Relaxed structures from a DFT study of these cases:
- a P vacancy with added F near the interface of pseudomorphic In0.5Ga0.5As on InP(001)
- a P vacancy near the interface of pseudomorphic In0.5Ga0.5As on InP(001)

They can include metastable forms and reference structures, such as a clean host or a free molecule. Learned potentials proposed many of the starting structures, and made any amorphous part.

A periodic cell (As56FGa24In72P40, net moment 1 μB), relaxed in r2SCAN:
193
Lattice="11.8138 0 0 0 11.8138 0 0 0 35.5036" pbc="T T T"
As 4.374 1.576 0.767
As 10.284 1.576 0.762
As 1.535 4.341 0.777
As 7.443 4.342 0.773
As 4.373 7.487 0.762
As 10.284 7.487 0.767
As 1.536 10.249 0.766
As 7.442 10.248 0.777
In 0 0.004 2.197
In 5.906 0.007 2.201
Ga 2.957 2.956 2.242
Ga 8.864 2.955 2.237
In 5.904 5.915 2.196
In 11.811 5.912 2.201
Ga 2.954 8.864 2.237
Ga 8.862 8.861 2.241
As 1.603 1.459 3.686
As 7.511 1.461 3.687
As 4.307 4.454 3.686
As 10.212 4.452 3.687
As 1.603 7.367 3.685
As 7.509 7.365 3.687
As 4.305 10.359 3.686
As 10.213 10.36 3.686
In 0 2.954 5.131
In 5.908 2.956 5.131
In 0 8.862 5.13
In 5.907 8.862 5.13
Ga 2.953 0 5.163
Ga 8.861 0.001 5.163
Ga 2.953 5.909 5.162
Ga 8.858 5.906 5.164
As 4.319 1.481 6.613
As 10.226 1.48 6.614
As 1.588 4.428 6.613
As 7.495 4.427 6.616
As 4.319 7.387 6.614
As 10.225 7.387 6.613
As 1.588 10.334 6.615
As 7.495 10.335 6.614
In -0.001 -0.001 8.086
In 5.906 0 8.084
Ga 2.953 2.953 8.071
Ga 8.86 2.952 8.073
In -0.001 5.907 8.085
In 5.906 5.907 8.086
Ga 2.953 8.859 8.072
Ga 8.86 8.859 8.072
As 1.596 1.482 9.543
As 7.503 1.481 9.543
As 4.31 4.423 9.543
As 10.218 4.423 9.543
As 1.596 7.388 9.543
As 7.503 7.389 9.543
As 4.311 10.33 9.543
As 10.217 10.33 9.543
In 0 2.952 11.017
In 5.906 2.951 11.016
Ga 2.953 5.905 11.002
Ga 8.86 5.905 11.002
In 0 8.858 11.017
In 5.907 8.859 11.017
Ga 2.953 11.812 11.002
Ga 8.86 11.812 11.002
As 4.319 1.46 12.472
As 10.226 1.46 12.472
As 1.588 4.443 12.473
As 7.495 4.443 12.471
As 4.319 7.367 12.473
As 10.226 7.367 12.472
As 7.495 10.35 12.473
As 1.588 10.35 12.471
Ga 2.954 2.952 13.912
Ga 8.86 2.953 13.912
Ga 2.954 8.859 13.912
Ga 8.861 8.859 13.912
In 0.002 5.906 13.973
In 5.909 5.904 13.972
In 0.002 11.812 13.972
In 5.908 11.812 13.973
As 1.603 1.507 15.401
As 7.509 1.509 15.401
As 4.308 4.396 15.4
As 10.213 4.397 15.4
As 1.603 7.415 15.401
As 7.511 7.414 15.4
As 4.306 10.303 15.4
As 10.214 10.304 15.4
Ga 2.956 -0.001 16.84
Ga 8.864 0.002 16.837
Ga 2.958 5.907 16.837
Ga 8.865 5.909 16.84
In 0 2.952 16.909
In 5.907 2.951 16.912
In 0.003 8.86 16.911
In 5.909 8.858 16.909
As 4.366 1.374 18.325
As 10.277 1.375 18.321
As 1.544 4.531 18.313
As 7.45 4.532 18.316
As 4.367 7.285 18.321
As 10.277 7.285 18.324
As 1.544 10.438 18.321
As 7.45 10.439 18.313
In 0.007 0.002 19.948
In 2.949 2.956 19.892
In 8.864 2.959 19.889
In 0.016 5.911 19.942
In 5.914 5.909 19.941
In 2.958 8.865 19.897
In 8.867 8.873 19.891
In 5.912 11.807 19.943
P 1.471 1.505 21.389
P 7.384 1.497 21.369
P 4.434 4.413 21.369
P 10.358 4.409 21.369
P 1.48 7.411 21.388
P 7.38 7.421 21.37
P 4.442 10.314 21.388
P 10.349 10.322 21.388
In 8.874 5.92 22.828
In 2.961 0.007 22.861
In 8.882 0.03 22.867
In 11.797 2.946 22.908
In 5.908 2.954 22.871
In 2.983 5.926 22.867
In 5.9 8.844 22.908
In 0.007 8.867 22.901
P 4.434 1.479 24.342
P 1.488 4.445 24.312
P 7.395 4.449 24.261
P 10.336 7.381 24.341
P 1.488 10.353 24.345
P 7.395 10.354 24.312
P 10.303 1.511 24.377
P 4.463 7.351 24.375
In 11.807 0.024 25.817
In 2.933 2.96 25.82
In 0.036 5.921 25.82
In 2.975 8.856 25.817
In 8.873 8.899 25.818
In 5.911 11.796 25.821
In 8.785 3.048 25.916
In 5.996 5.839 25.914
P 7.391 1.404 27.298
P 1.483 1.469 27.297
P 4.356 4.443 27.297
F 7.391 4.44 27.302
P 10.43 4.44 27.299
P 1.481 7.412 27.297
P 7.389 7.479 27.299
P 4.421 10.348 27.297
P 10.363 10.347 27.297
In 5.998 3.049 28.696
In 8.784 5.833 28.698
In 2.975 0.025 28.794
In 0.036 2.958 28.788
In 2.931 5.921 28.788
In 5.908 8.9 28.788
In 11.804 8.855 28.793
In 8.871 11.795 28.789
P 4.468 1.534 30.216
P 10.3 7.365 30.217
P 1.488 10.339 30.249
P 10.335 1.497 30.253
P 1.488 4.433 30.282
P 7.396 4.431 30.341
P 4.432 7.4 30.252
P 7.394 10.341 30.282
In 0.004 0.009 31.706
In 5.898 0.036 31.698
In 2.983 2.949 31.738
In 5.904 5.923 31.739
In 11.793 5.929 31.698
In 8.878 8.845 31.738
In 2.958 8.869 31.746
In 8.873 2.954 31.783
P 1.48 1.462 33.204
P 7.379 1.451 33.227
P 4.431 4.461 33.225
P 10.358 4.465 33.227
P 1.47 7.367 33.204
P 7.383 7.378 33.225
P 4.441 10.376 33.203
P 10.347 10.364 33.205
In 2.955 0.005 34.707
In 0.014 2.959 34.66
In 5.911 2.963 34.663
In 2.944 5.913 34.714
In 8.861 5.912 34.716
In 0.004 8.868 34.654
In 5.908 8.879 34.659
In 8.864 11.808 34.715

A periodic cell (As56FGa24In72P40, net moment 1 μB), relaxed in r2SCAN:
193
Lattice="11.8138 0 0 0 11.8138 0 0 0 35.5036" pbc="T T T"
As 4.38 1.577 0.774
As 10.287 1.578 0.771
As 1.539 4.342 0.77
As 7.448 4.346 0.773
As 4.38 7.485 0.77
As 10.284 7.481 0.777
As 1.538 10.249 0.773
As 7.445 10.25 0.77
In 0.003 0.005 2.208
In 5.911 0.004 2.209
Ga 2.957 2.958 2.244
Ga 8.865 2.959 2.244
In 0.005 5.909 2.209
In 5.91 5.913 2.208
Ga 2.958 8.865 2.244
Ga 8.862 8.866 2.245
As 1.605 1.463 3.689
As 7.513 1.463 3.689
As 4.308 4.453 3.689
As 10.215 4.451 3.691
As 1.606 7.37 3.689
As 7.511 7.371 3.691
As 4.307 10.358 3.69
As 10.214 10.36 3.69
In 0.002 2.955 5.139
In 5.908 2.956 5.137
In 0.001 8.862 5.137
In 5.907 8.863 5.139
Ga 2.955 0.003 5.166
Ga 8.862 0.003 5.166
Ga 2.955 5.91 5.166
Ga 8.862 5.91 5.166
As 4.319 1.48 6.617
As 10.226 1.479 6.618
As 1.59 4.431 6.617
As 7.496 4.431 6.617
As 4.319 7.386 6.618
As 10.226 7.387 6.617
As 1.589 10.337 6.617
As 7.496 10.338 6.617
In 5.906 0 8.09
Ga 2.953 2.954 8.073
Ga 8.859 2.953 8.073
In -0.001 5.907 8.09
In 5.906 5.906 8.09
Ga 2.952 8.86 8.073
Ga 8.86 8.861 8.073
In -0.001 11.813 8.091
As 1.595 1.484 9.545
As 7.502 1.484 9.546
As 4.309 4.421 9.546
As 10.216 4.422 9.545
As 1.595 7.39 9.546
As 7.502 7.391 9.545
As 4.309 10.329 9.546
As 10.215 10.328 9.547
In 5.903 2.95 11.02
In 11.811 2.951 11.019
Ga 2.95 5.904 11.001
Ga 8.857 5.904 10.999
In 5.904 8.858 11.019
In 11.81 8.857 11.02
Ga 2.95 11.812 11
Ga 8.857 11.812 11.001
As 4.314 1.457 12.475
As 10.222 1.458 12.474
As 1.585 4.443 12.475
As 7.492 4.443 12.473
As 4.315 7.364 12.474
As 10.22 7.363 12.475
As 1.585 10.351 12.473
As 7.491 10.351 12.475
Ga 2.948 2.948 13.909
Ga 8.855 2.949 13.907
Ga 2.948 8.856 13.907
Ga 8.854 8.856 13.907
In 5.902 5.902 13.97
In 11.808 5.901 13.971
In 5.901 11.808 13.973
In 11.809 11.809 13.971
As 1.597 1.504 15.403
As 7.503 1.506 15.401
As 4.3 4.391 15.401
As 10.206 4.39 15.403
As 1.595 7.413 15.399
As 7.502 7.412 15.402
As 4.297 10.298 15.403
As 10.207 10.297 15.4
Ga 2.944 5.9 16.823
Ga 8.855 5.902 16.828
Ga 2.947 11.808 16.833
Ga 8.852 11.805 16.823
In 5.9 2.947 16.906
In 11.805 2.943 16.906
In 5.896 8.852 16.905
In 11.808 8.855 16.904
As 4.357 1.369 18.322
As 10.263 1.357 18.319
As 1.537 4.523 18.314
As 7.444 4.527 18.317
As 4.347 7.275 18.319
As 10.266 7.277 18.32
As 1.534 10.431 18.326
As 7.439 10.434 18.313
In 2.941 2.945 19.877
In 8.85 2.939 19.868
In 5.891 5.897 19.919
In 11.81 5.896 19.921
In 2.946 8.856 19.886
In 8.848 8.857 19.869
In 5.898 11.803 19.928
In 11.808 11.805 19.937
P 1.462 1.492 21.386
P 7.365 1.493 21.37
P 4.428 4.396 21.37
P 10.35 4.383 21.358
P 1.463 7.386 21.391
P 7.352 7.415 21.358
P 4.428 10.307 21.386
P 10.32 10.306 21.392
In 8.855 0.023 22.849
In 2.975 5.903 22.849
In 8.835 5.883 22.773
In 2.945 11.806 22.847
In 5.881 2.929 22.876
In 0 2.953 22.892
In 0.02 8.88 22.875
In 5.905 8.861 22.892
P 4.41 1.456 24.343
P 10.33 1.48 24.349
P 1.513 4.423 24.332
P 7.361 4.412 24.293
P 4.434 7.376 24.349
P 7.372 10.377 24.332
P 10.244 7.292 24.422
P 1.478 10.342 24.363
F 9.152 6.2 25.568
In 0.008 0.026 25.834
In 5.909 0.026 25.837
In 2.977 2.957 25.836
In 8.875 3.007 25.819
In 0.087 5.89 25.849
In 5.958 5.923 25.82
In 2.979 8.87 25.834
In 8.84 8.948 25.85
P 1.494 1.486 27.31
P 7.4 1.503 27.294
P 4.456 4.449 27.294
P 10.399 4.41 27.333
P 1.509 7.404 27.321
P 7.359 7.446 27.333
P 4.439 10.358 27.31
P 10.357 10.373 27.322
In 8.878 5.927 28.739
In 2.963 0.011 28.791
In 8.861 0.028 28.792
In 0.023 2.938 28.813
In 5.92 2.968 28.781
In 2.98 5.909 28.792
In 0.008 8.87 28.79
In 5.889 8.885 28.814
P 7.41 4.444 30.243
P 4.437 1.499 30.259
P 10.339 1.486 30.281
P 1.503 4.429 30.268
P 4.424 7.401 30.282
P 10.336 7.398 30.252
P 1.491 10.339 30.264
P 7.394 10.351 30.267
In 0.008 0 31.729
In 5.914 0.018 31.724
In 0.008 5.916 31.71
In 5.925 5.913 31.714
In 2.97 2.963 31.765
In 8.865 2.973 31.755
In 2.952 8.87 31.771
In 8.868 8.87 31.751
P 1.481 1.461 33.217
P 7.386 1.47 33.218
P 4.452 4.464 33.218
P 10.352 4.466 33.213
P 1.471 7.365 33.221
P 7.388 7.371 33.213
P 4.443 10.372 33.217
P 10.348 10.363 33.221
In 2.96 0.008 34.724
In 8.865 0.009 34.72
In 0.006 2.961 34.665
In 5.915 2.963 34.673
In 2.961 5.913 34.719
In 8.868 5.916 34.719
In 0.002 8.864 34.674
In 5.913 8.867 34.665

A periodic cell (As56FGa24In72P40, charge +1), relaxed in r2SCAN:
193
Lattice="11.8138 0 0 0 11.8138 0 0 0 35.5036" pbc="T T T"
As 4.386 1.581 0.781
As 10.3 1.587 0.79
As 1.547 4.346 0.783
As 7.454 4.351 0.785
As 4.401 7.493 0.794
As 10.295 7.49 0.783
As 1.552 10.26 0.786
As 7.455 10.257 0.782
In 0.013 0.009 2.227
In 5.917 0.009 2.222
In 0.011 5.915 2.222
In 5.925 5.916 2.233
Ga 2.963 2.96 2.258
Ga 8.872 2.965 2.26
Ga 2.967 8.871 2.261
Ga 8.872 8.871 2.258
As 1.613 1.468 3.7
As 7.519 1.468 3.696
As 4.314 4.455 3.696
As 10.222 4.458 3.699
As 1.612 7.375 3.696
As 7.524 7.378 3.702
As 4.315 10.364 3.699
As 10.221 10.363 3.697
In 0.006 2.958 5.148
In 5.912 2.957 5.147
In 0.006 8.864 5.147
In 5.913 8.866 5.149
Ga 2.96 0.006 5.176
Ga 8.866 0.006 5.173
Ga 2.96 5.912 5.173
Ga 8.869 5.913 5.177
As 4.324 1.482 6.622
As 10.23 1.482 6.621
As 1.593 4.434 6.62
As 7.5 4.434 6.62
As 4.323 7.388 6.62
As 10.232 7.389 6.623
As 1.593 10.341 6.62
As 7.501 10.341 6.62
In 0 0 8.093
In 5.908 -0.001 8.093
Ga 2.954 2.955 8.075
Ga 8.861 2.955 8.075
In 0.001 5.906 8.094
In 5.907 5.907 8.093
Ga 2.954 8.861 8.075
Ga 8.861 8.862 8.075
As 1.596 1.485 9.544
As 7.503 1.484 9.543
As 4.309 4.422 9.545
As 10.216 4.422 9.545
As 1.596 7.391 9.544
As 7.503 7.392 9.544
As 4.31 10.329 9.545
As 10.216 10.33 9.546
In 5.901 2.947 11.013
In 11.809 2.949 11.015
Ga 2.948 5.904 10.995
Ga 8.855 5.904 10.996
In 5.902 8.856 11.015
In 11.809 8.855 11.014
Ga 2.949 11.811 10.996
Ga 8.855 11.811 10.996
As 4.312 1.456 12.47
As 10.218 1.457 12.469
As 1.582 4.443 12.469
As 7.489 4.44 12.466
As 4.31 7.363 12.468
As 10.219 7.364 12.469
As 1.583 10.348 12.467
As 7.489 10.35 12.469
Ga 2.943 2.946 13.897
Ga 8.849 2.947 13.896
Ga 2.943 8.853 13.896
Ga 8.851 8.854 13.896
In 5.892 5.893 13.955
In 11.802 5.899 13.961
In 5.896 11.804 13.961
In 11.803 11.804 13.957
As 1.59 1.5 15.388
As 7.498 1.502 15.392
As 4.291 4.388 15.396
As 10.197 4.389 15.393
As 1.591 7.409 15.392
As 7.494 7.403 15.381
As 4.291 10.294 15.393
As 10.201 10.297 15.393
Ga 2.934 5.895 16.814
Ga 8.838 5.897 16.806
Ga 2.936 11.803 16.81
Ga 8.848 11.806 16.811
In 5.891 2.939 16.889
In 11.797 2.938 16.882
In 5.89 8.837 16.878
In 11.802 8.852 16.888
As 4.344 1.361 18.306
As 10.259 1.363 18.31
As 1.52 4.517 18.305
As 7.432 4.52 18.307
As 4.344 7.27 18.308
As 10.245 7.276 18.296
As 1.527 10.432 18.311
As 7.436 10.413 18.29
In 2.923 2.933 19.851
In 8.845 2.944 19.852
In 5.879 5.884 19.903
In 11.767 5.884 19.888
In 2.936 8.85 19.855
In 8.85 8.857 19.854
In 5.879 11.767 19.881
In 11.796 11.802 19.916
P 7.37 1.439 21.32
P 1.408 7.407 21.332
P 7.357 7.394 21.349
P 1.449 1.488 21.378
P 4.404 4.386 21.362
P 10.314 4.398 21.378
P 4.42 10.293 21.377
P 10.325 10.304 21.378
In 5.873 2.85 22.779
In 2.86 5.891 22.753
In 8.825 5.913 22.813
In 2.93 11.791 22.823
In 8.847 11.807 22.83
In 11.787 2.944 22.867
In 5.918 8.846 22.852
In 11.787 8.847 22.872
P 7.368 4.332 24.232
P 4.399 1.446 24.328
P 10.307 1.473 24.341
P 1.456 4.429 24.33
P 4.327 7.393 24.251
P 10.3 7.364 24.343
P 1.462 10.331 24.333
P 7.377 10.335 24.34
In 5.463 5.481 25.377
In 0.015 0.029 25.802
In 2.883 2.893 25.806
In 8.832 2.945 25.833
In 11.796 5.902 25.816
In 2.916 8.855 25.832
In 8.991 9.003 25.797
In 5.894 11.809 25.812
F 6.966 6.585 26.602
P 1.456 1.467 27.321
P 7.374 1.46 27.297
P 4.353 4.363 27.311
P 10.315 4.442 27.301
P 1.45 7.381 27.299
P 4.42 10.332 27.289
P 10.406 10.409 27.344
P 7.727 7.69 27.621
In 2.97 0.017 28.792
In 8.878 0.037 28.806
In 5.936 2.957 28.773
In 11.811 2.971 28.787
In 2.933 5.928 28.78
In 0.042 8.891 28.809
In 5.86 8.96 28.883
In 9.029 5.903 28.961
P 4.449 1.505 30.256
P 10.345 1.511 30.277
P 1.495 4.429 30.261
P 7.4 4.44 30.26
P 4.424 7.387 30.262
P 1.516 10.354 30.279
P 7.427 10.37 30.302
P 10.439 7.448 30.365
In 0.018 0.021 31.735
In 5.922 5.92 31.737
In 5.924 0.039 31.752
In 2.973 2.964 31.767
In 8.871 2.972 31.784
In 0.075 5.91 31.79
In 2.972 8.873 31.784
In 8.884 8.886 31.817
P 1.491 1.471 33.222
P 7.397 1.479 33.24
P 4.451 4.465 33.221
P 10.361 4.469 33.228
P 7.39 7.371 33.227
P 4.458 10.377 33.222
P 10.37 10.39 33.242
P 1.52 7.38 33.262
In 2.968 0.012 34.735
In 0.016 2.963 34.686
In 5.918 2.973 34.692
In 8.876 5.919 34.742
In 0.019 8.876 34.696
In 5.922 8.876 34.688
In 8.878 0.021 34.751
In 2.991 5.914 34.761

A periodic cell (As56FGa24In72P40, charge +1), relaxed in r2SCAN:
193
Lattice="11.8138 0 0 0 11.8138 0 0 0 35.5036" pbc="T T T"
As 4.356 1.552 0.79
As 10.269 1.557 0.779
As 1.512 4.318 0.788
As 7.424 4.322 0.782
As 4.359 7.463 0.781
As 10.254 7.459 0.794
As 1.517 10.233 0.781
As 7.423 10.225 0.787
In 5.896 5.896 2.223
In 11.801 5.896 2.226
In 5.896 11.801 2.226
In 11.804 11.806 2.224
Ga 2.939 2.941 2.262
Ga 8.85 2.942 2.256
Ga 8.841 8.846 2.267
Ga 2.941 8.85 2.256
As 1.591 1.449 3.701
As 7.5 1.45 3.696
As 4.293 4.437 3.696
As 10.199 4.436 3.698
As 1.593 7.357 3.696
As 7.494 7.354 3.703
As 4.293 10.342 3.697
As 10.2 10.345 3.695
In 5.901 2.947 5.146
In 11.806 2.948 5.149
In 11.807 8.855 5.146
Ga 2.947 5.9 5.173
Ga 8.853 5.898 5.176
In 5.897 8.854 5.151
Ga 2.947 11.806 5.175
Ga 8.854 11.807 5.173
As 4.314 1.471 6.62
As 10.22 1.471 6.621
As 1.584 4.424 6.621
As 7.49 4.423 6.622
As 4.312 7.377 6.622
As 10.22 7.378 6.619
As 1.583 10.33 6.621
As 7.491 10.331 6.62
In 0 -0.001 8.092
In 5.907 -0.001 8.092
Ga 2.953 2.951 8.074
Ga 8.859 2.951 8.075
In -0.001 5.906 8.092
In 5.906 5.905 8.093
Ga 2.952 8.858 8.075
Ga 8.86 8.858 8.074
As 1.598 1.483 9.545
As 7.504 1.484 9.544
As 4.311 4.421 9.544
As 10.218 4.421 9.544
As 1.597 7.39 9.545
As 7.505 7.39 9.544
As 4.311 10.328 9.544
As 10.218 10.328 9.543
Ga 2.959 0.002 10.996
Ga 8.866 0.003 10.994
In 0.005 2.957 11.014
In 5.912 2.957 11.014
Ga 2.958 5.909 10.995
Ga 8.865 5.909 10.995
In 0.006 8.864 11.013
In 5.912 8.864 11.014
As 4.325 1.464 12.467
As 10.231 1.465 12.468
As 1.595 4.45 12.468
As 7.502 4.45 12.469
As 4.325 7.371 12.468
As 10.233 7.372 12.466
As 1.596 10.356 12.469
As 7.503 10.358 12.467
Ga 2.964 2.96 13.894
Ga 8.871 2.961 13.897
Ga 2.965 8.867 13.897
Ga 8.874 8.871 13.892
In 0.01 0.008 13.959
In 5.918 0.008 13.959
In 0.011 5.915 13.959
In 5.917 5.914 13.96
As 1.615 1.518 15.388
As 7.522 1.517 15.393
As 4.315 4.403 15.392
As 10.224 4.406 15.392
As 1.615 7.424 15.392
As 7.524 7.429 15.383
As 4.318 10.312 15.392
As 10.224 10.313 15.393
Ga 2.97 0.013 16.809
Ga 8.878 0.013 16.812
Ga 2.966 5.915 16.811
Ga 8.876 5.926 16.804
In 0.019 2.965 16.883
In 5.92 2.962 16.887
In 0.019 8.873 16.886
In 5.93 8.872 16.881
As 4.377 1.387 18.309
As 10.293 1.389 18.306
As 1.56 4.538 18.309
As 7.462 4.556 18.292
As 4.39 7.29 18.296
As 10.29 7.295 18.305
As 1.564 10.453 18.305
As 7.468 10.452 18.307
In 8.89 2.996 19.829
In 2.999 8.883 19.836
In 8.89 8.882 19.85
In 0.03 0.022 19.904
In 5.924 0.012 19.903
In 2.971 2.965 19.863
In 0.018 5.919 19.903
In 5.917 5.911 19.905
P 7.384 1.562 21.322
P 1.529 7.409 21.331
P 7.398 7.421 21.347
P 1.493 1.514 21.378
P 4.454 4.417 21.378
P 10.362 4.426 21.372
P 4.465 10.325 21.374
P 10.374 10.335 21.363
In 8.892 0.1 22.738
In 2.982 0.013 22.824
In 2.977 5.92 22.828
In 8.854 5.92 22.801
In 0.092 8.877 22.799
In 5.94 8.856 22.849
In 0.024 2.978 22.865
In 5.921 2.962 22.872
P 7.405 10.449 24.232
P 4.45 1.467 24.342
P 10.356 1.492 24.324
P 1.502 4.454 24.336
P 7.407 4.451 24.335
P 4.451 7.393 24.334
P 10.422 7.358 24.256
P 1.511 10.358 24.329
In 9.304 9.287 25.374
In 5.933 0.008 25.836
In 0.08 0.073 25.802
In 2.953 2.94 25.805
In 8.874 2.959 25.81
In 5.8 5.793 25.784
In 0.033 5.912 25.836
In 2.969 8.867 25.815
F 7.873 8.24 26.733
P 1.504 1.499 27.32
P 7.391 1.493 27.296
P 4.387 4.381 27.338
P 10.345 4.436 27.293
P 1.5 7.386 27.298
P 4.452 10.325 27.303
P 10.429 10.415 27.3
P 7.043 7.084 27.635
In 5.889 2.916 28.803
In 11.796 2.936 28.791
In 2.912 5.875 28.808
In 0.016 8.84 28.774
In 2.952 11.797 28.789
In 8.834 11.807 28.768
In 8.897 5.793 28.898
In 5.723 8.862 28.968
P 4.41 1.458 30.275
P 10.306 1.462 30.254
P 1.45 4.396 30.277
P 7.349 4.367 30.315
P 10.327 7.394 30.256
P 1.467 10.319 30.261
P 7.378 10.307 30.253
P 4.309 7.332 30.373
In 11.794 5.894 31.738
In 5.897 11.793 31.737
In 11.794 11.802 31.724
In 2.934 2.931 31.776
In 8.845 2.904 31.801
In 5.881 5.878 31.777
In 8.844 8.845 31.776
In 2.873 8.856 31.837
P 1.45 1.434 33.221
P 7.357 1.419 33.243
P 4.407 4.422 33.244
P 10.321 4.435 33.22
P 7.365 7.348 33.227
P 4.417 10.346 33.226
P 10.326 10.347 33.219
P 1.417 7.336 33.264
In 5.889 2.929 34.697
In 11.799 2.94 34.681
In 8.845 5.889 34.74
In 5.889 8.847 34.687
In 11.773 8.853 34.707
In 2.937 11.803 34.739
In 8.849 11.789 34.749
In 2.932 5.888 34.752

A periodic cell (As56FGa24In72P40, charge +1), relaxed in r2SCAN:
193
Lattice="11.8138 0 0 0 11.8138 0 0 0 35.5036" pbc="T T T"
As 4.382 1.579 0.781
As 10.288 1.579 0.778
As 1.54 4.344 0.778
As 7.449 4.348 0.781
As 4.381 7.486 0.778
As 10.287 7.484 0.785
As 1.539 10.251 0.78
As 7.446 10.252 0.778
In 0.005 0.007 2.215
In 5.913 0.006 2.217
In 0.007 5.912 2.217
In 5.913 5.915 2.216
Ga 2.959 2.961 2.252
Ga 8.867 2.961 2.251
Ga 2.959 8.867 2.251
Ga 8.864 8.869 2.253
As 1.607 1.466 3.693
As 7.515 1.466 3.692
As 4.31 4.455 3.692
As 10.217 4.454 3.694
As 1.609 7.373 3.692
As 7.514 7.374 3.694
As 4.309 10.361 3.693
As 10.216 10.363 3.693
In 0.005 2.958 5.141
In 5.911 2.959 5.138
In 0.004 8.866 5.138
In 5.91 8.866 5.141
Ga 2.958 0.006 5.167
Ga 8.865 0.007 5.168
Ga 2.958 5.913 5.168
Ga 8.865 5.913 5.167
As 4.322 1.484 6.616
As 10.229 1.483 6.617
As 1.593 4.434 6.616
As 7.499 4.434 6.616
As 4.322 7.391 6.617
As 10.229 7.391 6.616
As 1.592 10.341 6.616
As 7.499 10.342 6.616
In 0.002 0.003 8.086
In 5.909 0.004 8.085
Ga 2.956 2.958 8.068
Ga 8.863 2.958 8.068
In 0.002 5.911 8.084
In 5.909 5.91 8.085
Ga 2.956 8.865 8.069
Ga 8.863 8.865 8.068
As 1.599 1.487 9.54
As 7.505 1.487 9.541
As 4.312 4.426 9.542
As 10.219 4.427 9.54
As 1.598 7.394 9.541
As 7.505 7.394 9.54
As 4.312 10.334 9.541
As 10.219 10.333 9.542
Ga 2.953 0.002 10.99
Ga 8.86 0.001 10.99
In 0 2.955 11.007
In 5.906 2.953 11.008
Ga 2.953 5.908 10.991
Ga 8.859 5.907 10.989
In 0 8.861 11.009
In 5.907 8.861 11.007
As 4.317 1.461 12.467
As 10.224 1.462 12.465
As 1.588 4.444 12.466
As 7.495 4.445 12.465
As 4.317 7.37 12.465
As 10.222 7.367 12.465
As 1.589 10.353 12.465
As 7.494 10.353 12.466
Ga 8.856 2.949 13.89
Ga 2.95 2.95 13.894
Ga 2.952 8.86 13.891
Ga 8.856 8.857 13.889
In 11.812 -0.001 13.953
In 5.901 5.902 13.951
In 11.808 5.903 13.952
In 5.902 11.81 13.955
As 1.6 1.503 15.393
As 7.504 1.506 15.39
As 4.301 4.393 15.39
As 10.207 4.39 15.388
As 1.597 7.413 15.384
As 7.502 7.412 15.387
As 4.297 10.303 15.394
As 10.208 10.3 15.385
Ga 2.94 5.899 16.8
Ga 8.848 5.896 16.8
Ga 2.95 11.811 16.818
Ga 8.85 11.8 16.799
In 5.898 2.945 16.886
In 11.809 2.947 16.882
In 0 8.861 16.875
In 5.9 8.855 16.88
As 4.357 1.369 18.315
As 10.257 1.363 18.295
As 1.54 4.521 18.304
As 7.442 4.525 18.303
As 4.353 7.27 18.295
As 10.266 7.277 18.286
As 1.533 10.43 18.317
As 7.437 10.436 18.303
In 8.84 2.93 19.844
In 8.836 8.83 19.824
In 2.97 8.857 19.846
In 11.807 0.015 19.9
In 2.938 2.94 19.863
In 5.883 5.888 19.895
In 11.783 5.884 19.878
In 5.893 11.799 19.914
P 10.35 4.369 21.338
P 7.34 7.415 21.337
P 1.458 1.489 21.385
P 7.364 1.487 21.36
P 4.423 4.393 21.361
P 1.478 7.348 21.362
P 4.425 10.303 21.384
P 10.283 10.318 21.366
In 0.269 9.13 22.619
In 8.779 5.827 22.701
In 2.967 0.014 22.842
In 8.845 0.045 22.864
In 5.873 2.92 22.858
In 0 2.954 22.886
In 2.998 5.891 22.863
In 5.907 8.861 22.886
P 10.331 1.489 24.349
P 1.525 4.412 24.328
P 7.342 4.392 24.298
P 4.444 7.376 24.348
P 7.362 10.389 24.328
P 4.415 1.46 24.351
P 1.497 10.36 24.4
P 10.023 7.072 24.639
F 9.072 6.119 25.623
In 5.901 0.026 25.85
In 2.978 2.949 25.849
In 8.863 2.983 25.836
In 5.936 5.91 25.836
In 11.799 0.047 25.854
In 0.153 5.842 25.906
In 3 8.846 25.854
In 8.791 9.015 25.907
P 1.495 1.481 27.317
P 7.392 1.494 27.309
P 4.448 4.44 27.309
P 1.521 7.406 27.343
P 4.436 10.357 27.317
P 10.359 10.383 27.344
P 10.391 4.397 27.351
P 7.347 7.435 27.352
In 2.958 0.005 28.81
In 8.858 0.035 28.824
In 0.031 2.932 28.836
In 5.915 2.962 28.802
In 2.987 5.905 28.823
In 8.873 5.92 28.785
In 0.005 8.866 28.813
In 5.884 8.891 28.837
P 4.432 1.494 30.269
P 10.341 1.49 30.296
P 1.503 4.427 30.281
P 7.402 4.435 30.261
P 4.428 7.401 30.297
P 10.336 7.397 30.269
P 1.489 10.335 30.275
P 7.394 10.35 30.28
In 0.009 -0.001 31.748
In 5.912 0.017 31.743
In 0.01 5.914 31.732
In 5.925 5.912 31.737
In 2.97 2.959 31.785
In 8.866 2.972 31.779
In 2.952 8.869 31.791
In 8.867 8.871 31.773
P 1.481 1.46 33.227
P 7.386 1.468 33.227
P 4.451 4.463 33.228
P 10.352 4.466 33.225
P 1.472 7.365 33.231
P 7.389 7.37 33.225
P 4.442 10.372 33.227
P 10.348 10.363 33.231
In 2.961 0.009 34.739
In 8.866 0.01 34.734
In 0.007 2.962 34.679
In 5.916 2.964 34.687
In 2.963 5.914 34.734
In 8.87 5.918 34.736
In 0.004 8.865 34.687
In 5.914 8.869 34.679
